Calculated properties

formula  space group  theory  energy of formation [eV per atom]
Tb2TiB6  P6/mmm  PBE  -0.68
Cr(NH2)2  C2/c  r2SCAN+rVV10  -0.36